Calculated properties

At the r2SCAN+rVV10 on rescaled r2SCAN geometries level, the point defect O(i) in Ag (#225) (lowest-energy site, O coordinated by 6 Ag, O from H2O with H2 released) (remark: the same calculation in r2SCAN missed its lab check on heats of solution) shows an energy of solution ΔE_sol (ZPE not included) of 2.49 eV and an energy of dissolution (r2SCAN ZPVE included) of 2.25 eV.
According to rev-vdW-DF2 on r2SCAN+rVV10 geometries, one triplet O2 molecule in amorphous Si42C10O64 cell representing H-free SiOC with 9 at.% C (most favorable site in one cell, center to nearest glass atom 3.1 Å before insertion, shortest contact after insertion 3.02 Å for O–O) (remark: not checked against measurements; the glass is a bond-switching model; the search can miss sites where the gas takes an electron or reacts) has an E_sol (vs. free gas, < 0 if bound) of -0.24 eV.